We ran ωB97M-V//ωB97X-D3(BJ) on the gas-phase dissociation InMe3(C2H4)⁺ → InMe2(C2H4)⁺ + CH3 (remark: not checked against measurements) and found that its dissociation energy D_0 is 0.44 eV.

We ran ωB97M-V//ωB97X-D3(BJ) on the gas-phase dissociation BBr3(NCMe)⁺ → BBr2(NCMe) + Br⁺ (NCMe: acetonitrile) (remark: not checked against measurements) and found that its dissociation energy D_0 is 5.80 eV.

We ran ωB97M-V//ωB97X-D3(BJ) on the gas-phase dissociation TeO(OH)⁻ → Te(OH) + O⁻ (remark: not checked against measurements) and found that its dissociation energy D_0 is 3.91 eV.

When the gas-phase dissociation Hguan⁺ → (CH3)2CHNHC(N(CH3)2)NC(CH3)2⁺ + H (parent molecule: N,N'-diisopropyl-N'',N''-dimethylguanidine) is calculated with ωB97M-V//ωB97X-D3(BJ) (remark: not checked against measurements), the dissociation energy D_0 is 0.80 eV.